Within HSE06 on r2SCAN geometries, a Zn atom (bonded to 4 O at 1.90 to 2.09 Å) in amorphous In-Ga-Zn oxide (In:Ga:Zn = 1:1:4) (defect-free, quenched sample 6) (remark: such values missed their lab check; a learned potential made the glass) is found to have a ⁶⁷Zn quadrupolar coupling constant C_Q of 41.0 MHz.
Within harmonic transition-state theory on RPBE//rev-vdW-DF2, the reaction CoCp(CO)2* → Co(CO)2* + (Cp)* on Si-terminated CoSi2(111) precovered with 2.7 N(CH3)2 per nm² (in-plane cell area 1.49 nm²) (remark: a lower path may have been missed; the saddle is mainly another motion than the bond's breaking; may be too fast, as any rise to the separated fragments isn't counted; DFT didn't follow the whole path) is found to have a log10(reaction probability per collision from the gas) at 300 °C, site blocking by the layer ignored of -18.7.
Y_Al-Y_Al in alpha-alumina (charge state 0) was studied in r2SCAN (remark: such values missed their lab check), where its O 1s XPS binding energy shift from the pristine host (initial-state approximation, one atom 1.2 Å away from the defect center) equals -0.53 eV, its O 1s XPS binding energy shift from the pristine host (initial-state approximation, one atom 1.9 Å away from the defect center) equals 0.02 eV, its O 1s XPS binding energy shift from the pristine host (initial-state approximation, one atom 2.1 Å away from the defect center) equals -0.10 eV, its O 1s XPS binding energy shift from the pristine host (initial-state approximation, one atom 2.6 Å away from the defect center) equals -0.29 eV, its oxygen 1s initial-state core-level shift (CLS) in binding energy with respect to the pristine crystal, for the one atom with the lower value among 2 inequivalent types 2.9 Å from the center of the defect equals -0.43 eV and its initial-state O 1s core-level binding energy shift relative to the pristine crystal, averaged over 2 atoms at 2.9 Å from the defect center (higher value of 2 inequivalent site types at that distance) equals -0.33 eV.
Within r2SCAN+rVV10, Ga-doped rutile TiO2 with 2 Ga replacing Ti and 1 O vacancy per 8 formula units (most stable candidate in the search, (110) layer of P1 symmetry locked in plane to the IrO2 lattice) (remark: not checked against measurements; for one orientation of the dopants; the film keeps a shear from its dopants' order) is found to have a basal-parameter misfit strain imposed on the film plane (+ tensile, − compressive) of -2.33 % and an in-plane epitaxial strain applied through c (positive for tension) of 6.29 %.
Within r2SCAN on HSE06 geometries, C on As's site next to Ga on As's site in zinc-blende GaAs (space group F-43m) (charge 0, spin 1/2, about Cs symmetry, nucleus: Ga with 4 As at 2.45 to 2.48 Å, 6.04 Å from the atom with the most spin, mean of 2 alike) (remark: probably depends on the cell's size; the isotropic part lacks core polarization; in a test radical the isotropic part was over 25% off the all-electron value) is found to have a ⁶⁹Ga isotropic hyperfine coupling of 17.2 MHz and a Ga-69 dipolar hyperfine constant A_dip (A∥ = A_iso + 2A_dip) of 4.73 MHz.
W_Hf near the amorphous HfO2/WS2 monolayer heterointerface (5.7 Å deep in the a-HfO2 layer measured from interface 1, bonded to 6 O) was studied in HSE06+D3(BJ) (remark: one site in one model; one charge is only metastable; this method missed its lab check), where its frozen-geometry 0 → +1 transition level above the valence-band top of monolayer WS2 equals 1.26 eV, its E(q = +1, geometry of q = 0) − E(q = +1, relaxed geometry) equals 1.05 eV and its 1D configuration coordinate offset ΔQ, charge states +1/0 equals 3.1 amu^½ Å.
A Ta atom (bonded to 5 Cl, and to F of the surface) of intact adsorbed TaCl5 on Si(100)-(2×1) with two F atoms per dimer, one at each end (adsorbed at an areal density of 0.85/nm²) was studied in PBEsol ΔSCF on r2SCAN+rVV10 geometries (remark: not checked against measurements; less sure, as electrons probably drifted into a level that the hole pulls down; less sure for a transition metal in a compound), where its Ta 4f7/2 chemical shift referenced to the tantalum atom bonded to 5 Cl in the free TaCl5 molecule equals -1.13 eV.
Within r2SCAN-D4//ωB97X-D3(BJ), the gas-phase dissociative electron attachment e⁻ + Ru(vtms)(CO)3 → Ru(CO)3⁻ + SiMe3(vinyl) (vtms: vinyltrimethylsilane) (remark: not checked against measurements) is found to have a thermodynamic threshold (T = 0 K) of -0.23 eV.
Within PBEsol on HSE06 geometries, Mo_Ti in tetragonal strontium titanate (space group I4/mcm) (charge 0, spin 1, about C4h symmetry, nucleus: Ti with 6 O at 1.93 to 2.00 Å, 3.93 Å from the atom with the most spin, mean of 4 alike) (remark: hardly checked against measurements for such a metal; much of the isotropic part may be the PAW potential's error; some of the distortion may be the host's own; the orbital term is left out, and may be large) is found to have a ⁴⁷Ti isotropic hyperfine coupling constant of 1.43 MHz.
Within r2SCAN, interfacial Cr in Mo(110)/bcc Ta(110) matched in a coincidence cell (Mo-site substitution (most open site), one solute atom every 0.63 nm², 9:8 lattice match of surface cells, rotated 19.5°, Ta under 1.1% and 1.1% strain) (remark: not checked against measurements; an idealized interface, with no sites tried inside the Ta; an atom of the conductor has entered the other material) is found to have a solute segregation energy, referenced to a substitutional site in bulk Mo (negative values favour segregation) of -0.26 eV.
A Ga atom (bonded to 4 O; 3.31 Å from the defect) at an O vacancy holding two H (charge 0; as two H on metals; the missing O was bonded to 2 In and 2 Ga; nearest metals Ga at 2.2 Å, Ga at 2.2 Å, In at 2.3 Å, In at 2.8 Å and In at 3.4 Å) in amorphous indium-gallium oxide (1:1 In:Ga) was studied in LAK on r2SCAN geometries (remark: such values missed their lab check; a learned potential made the glass), where its ⁷¹Ga quadrupole coupling constant (C_Q) equals -18.9 MHz.
Within r2SCAN with HSE06 band edges, Rh_Al in luzonite Ga3AlAs4 (space group P-43m) (alloy with an ordered atomic arrangement) (remark: less sure for a partly filled d or f shell; a charge may not be stable) is found to have a (-/2-) level relative to the valence band maximum of 1.62 eV and a (-/2-) level's depth below the conduction band minimum of 0.05 eV.
F-43m AlAs containing 6.8×10²⁰ cm⁻³ of S_As defects (3.12% of As sites) (periodic dopants in charge state q = 0, undoped lattice parameters from r2SCAN, w/o SOC) was studied in r2SCAN (remark: the same calculation in HSE06 missed its lab check), where its computed doped-minus-undoped band gap difference using the host-like band edges equals 0.009 eV.
Within r2SCAN, GeTe (space group R3m) (polar rhombohedral structure, in biaxial tension in (0001), equal strains in the plane, free along its normal) is found to have an out-of-plane strain at 0.8% biaxial strain of -0.9 % and an out-of-plane strain at 2% biaxial strain of -2.1 %.
Within HSE06 ΔSCF on r2SCAN geometries, Si_Hf-Cu_i in monoclinic hafnium oxide (charge -1, atom: Si with 3 O at 1.68 to 1.73 Å and 1 Cu at 2.16 Å, part of the defect) (remark: such values missed their lab check; the frozen core may make Si's shifts 10 to 20% too large) is found to have a Si 2p core-level binding energy shift relative to substitutional Si on the Hf site in charge state 0 of -2.93 eV.
Within rev-vdW-DF2, substitutional Zr at the Si site 5.0 Å below the Ni/Si-terminated NiSi(010) surface (axis convention b < a < c) (remark: this method missed its lab check on pure metals) is found to have a substitution energy E_sub (Zr on the Si site, elemental solid reference states) of 0.93 eV.
Within r2SCAN-D4//ωB97X-D3(BJ), the gas-phase dissociative ionization e⁻ + SiCl2(NMe2)2 → SiCl2(NMe2) + NMe2⁺ (rearranged) + 2 e⁻ (remark: not checked against measurements) is found to have a thermodynamic threshold (T = 0 K) of 9.78 eV.
Within rev-vdW-DF2, the surface reaction SiH3Br* → SiH2Br* + H* over ZrSi2(021), Si-terminated, axes c < a < b is found to have a Si-H separation at the saddle point for the dissociating bond of 1.66 Å, an absolute value of the transition-state imaginary frequency, frozen slab of 151 1/cm, a net atomic Bader charges summed over the adsorbate in the transition state of -0.29 e and a ZPE correction to the forward barrier of -0.05 eV.
the first activated complex formed as H3PO4 splits the silicon–oxygen bond of Si(OH)3-OSiH3 (a cluster mimicking SiO2) in aqueous solution (6 further explicit waters, etchant at 1 mol/L, associative path; at this point: Si-O forms) was studied in B3LYP-D4/C-PCM, where its distance between the central Si and the leaving O equals 1.673 Å, its imag. freq. (abs. value) equals 124 1/cm, its bond-forming Si–O distance equals 2.217 Å and its ∠(incoming group···central atom–leaving group) equals 175 deg.
The reaction Si(HCOO)4* + 4 H* (on O) → Si vacancy holding 4 H + Si(HCOO)4(g) at a top Si atom (originally bonded to 4 O) on a-SiO2 with 1.4 free OH/nm² (surface area of 1.45 nm² per cell) was studied in HSE06-D3(BJ)//r2SCAN+rVV10 (remark: not checked against measurements; a state may be metastable; another Si also takes a fifth neighbour, which the equation doesn't show; one patch of a glass that a learned potential made; the site is in a strained three-membered ring; the surface is metastable, as it has a lower form), where its etch product desorption energy equals 1.97 eV.
Within TASK, O interstitial near the amorphous Al2O3/amorphous InGa3Zn2O8 interface (at a depth of 2.4 Å in amorphous Al2O3 from interface 1, bonded to 3 Al + 1 O for q = 0 and to 4 Al for q = -2) (remark: one site in one model; the same calculation in HSE06 missed its lab check) is found to have an effective correlation energy U_eff at charge state -1 of 0.07 eV.
A Zn atom (neighbours O at 1.91, 1.92, 2.00 and 2.03 Å; nearest metal Ga at 2.77 Å; 3.78 Å from the defect) at interstitial H (charge +1; as a hydroxyl; nearest metals Ga at 2.3 Å, In at 2.7 Å, In at 2.7 Å, In at 2.9 Å and In at 2.9 Å) in amorphous In-Ga-Zn oxide (In:Ga:Zn = 3:1:2) was studied in LAK on r2SCAN geometries (remark: such values missed their lab check; a learned potential made the glass; includes a lasting rearrangement of the glass; the sign means little, as η is near 1), where its ⁶⁷Zn quadrupolar coupling constant C_Q equals -22.7 MHz and its quadrupole asymmetry parameter η equals 1.
Within r2SCAN, an O atom (bonded to 1 In, 1 Ga and 1 Zn at 1.84 to 2.04 Å) in amorphous multicomponent oxide with In, Ga and Zn cations in a mole ratio of 1:2:1 (quenched sample no. 8, free of defects) (remark: such values missed their lab check; a learned potential made the glass) is found to have a ¹⁷O quadrupole coupling C_Q (eQV_zz/h) of 5.60 MHz and a quadrupole asymmetry parameter η of 0.42.
Mn on Sc's site in ScAl7N8 (space group Cm) (an ordered alloy, in the growth that favours it most, with chemical potentials relative to the elements of -0.43 eV for Mn and -3.33 eV for Sc) was studied in r2SCAN with HSE06 band edges (remark: the host itself is unstable; the chemical potentials are unsure; the defect may not keep this charge in a larger cell; an unsure finite-size correction; not checked against measurements), where its ΔEf(q = +3) with the Fermi energy at the VBM equals -2.61 eV.
gaseous NiF(OH) (name: fluoro(hydroxo)nickel) was studied in binary-encounter-Bethe (BEB) theory on Hartree-Fock orbitals with an ωB97M-V threshold (remark: not checked against measurements), where its total electron-impact ionization cross section Q_ion(12 eV) equals 0.0147 Å² and its total electron-impact ionization cross section Q_ion(15 eV) equals 0.235 Å².
Mn_Ga-Si_Ga in gallium nitride (GaN) (ground-state configuration in each charge state) was studied in HSE06 (remark: the pair may not be bound; its two charges lie on unlike sites or axes; not checked against measurements), where its (2+/+) level relative to the valence band maximum equals 0.45 eV, its pressure coefficient of the (+2/+1) charge transition level with respect to the valence band edge equals 5 meV/GPa and its linear pressure coefficient of E_CBM − ε(+2/+1) equals 33 meV/GPa.
Within r2SCAN with a full core hole, the O atom (of those within 4 Å) whose 1s level changes most at an O vacancy (charge +2) in amorphous In-Ga-Zn oxide (In:Ga:Zn = 3:2:1) (remark: such values missed their lab check; a learned potential made the glass; some sites aren't minima in HSE06; some sites include a lasting rearrangement of the glass) is found to have a centre of gravity of the oxygen K-edge absorption spectrum over 528–548 eV, with 1 eV broadening and calibration to the measured peak of ZnO, averaged across the 3 sites with 3 In as bonded neighbours of 538.18 eV, a site-averaged O K-edge NEXAFS centroid for the 4 atoms with a first coordination shell of 3 In and 1 Ga (528–548 eV window, 1 eV broadening, calibrated to the experimental peak position of ZnO) of 538.62 eV, a centre of gravity of the oxygen K-edge absorption spectrum over 528–548 eV, with 1 eV broadening and calibration to the measured peak of ZnO, averaged across the 3 sites with 4 In as bonded neighbours of 538.28 eV, a site-averaged O K-edge NEXAFS centroid for the 3 atoms with a first coordination shell of 1 In and 2 Ga (528–548 eV window, 1 eV broadening, calibrated to the experimental peak position of ZnO) of 538.34 eV, a centre of gravity of the oxygen K-edge absorption spectrum over 528–548 eV, with 1 eV broadening and calibration to the measured peak of ZnO, averaged across the 5 sites with 1 In, 1 Ga and 1 Zn as bonded neighbours of 538.60 eV and a centre of gravity of the oxygen K-edge absorption spectrum over 528–548 eV, with 1 eV broadening and calibration to the measured peak of ZnO, averaged across the 3 sites with 1 In, 1 Ga and 2 Zn as bonded neighbours of 538.43 eV.
the gas-phase oxidative addition IrCl(CO)2 + CH3CH2I → Ir(C2H5)ClI(CO)2 was studied in CCSD(T)//ωB97X-D3(BJ) (remark: the same calculation in ωB97M-V missed its lab check on transition metals' reaction enthalpies), where its enthalpy of reaction at 298 K equals -122.9 kJ mol⁻¹.
One impact of a neutral 50 eV Ar atom on pristine TiN(100) (incident along the normal, aimed at a point 0.1 Å from the highest Ti atom, on a line that passes 0.10 Å from Ti 0.2 Å below the top and 0.10 Å from N 2.2 Å below the top, slab at 0 K) was studied in r2SCAN molecular dynamics (remark: not checked against measurements; one trajectory, not a mean), where its KE of reflected Ar equals 4.04 eV, its final-to-initial energy ratio of scattered Ar equals 8.1 %, its angle of emergence of the backscattered Ar from the normal equals 11 deg and its lab-frame scattering angle of reflected Ar w.r.t. its incident direction equals 169 deg.
Within r2SCAN+rVV10 on rev-vdW-DF2 geometries, an ordered monolayer of the carboxylic acid C12H22O2 (R-COOH → RCOO* + ½ H2, R = undec-10-enyl) on bare Pt(111) substrate (Γ = 3.75 molecules nm⁻², 1/cell) (remark: this kind of calculation missed its lab check; such changes were mostly too negative) is found to have an overlayer-induced change in work function ΔW of -1.66 eV.
Interstitial H paired with Ti substituting for Al in ruthenium aluminide (RuAl) (space group Pm-3m) (CsCl structure type, 108-site supercell model, r = 1.90 Å, 2 common host neighbors, H next to 2 Ru and 1 Al) was studied in r2SCAN, where its change in relaxation volume upon pair formation equals 0.1 Å3, its maximum displacement d_max of the host atoms equals 0.11 Å, its Ti Bader charge equals 1.47 e, its minimum Ti-Ru distance equals 2.54 Å, its offset Δr(Ti) from the lattice site equals 0.11 Å and its H Bader charge equals -0.47 e.
[Fe(C10H13N2O8)(H2O)] in water (distorted octahedral, sextet, ligand bound by 2 amine N and 3 carboxyl O, protonated at carboxyl O; ligand, in any protonation state: ethylenediaminetetraacetate) was studied in ωB97M-V/SMD//B3LYP-D4 with no outer waters, where its HOMO eigenvalue equals -9.802 eV, its ε_LUMO (orbital may be diffuse) equals -1.148 eV, its continuum solvation energy equals -223.1 kJ mol⁻¹ and its dipole magnitude equals 16.43 D.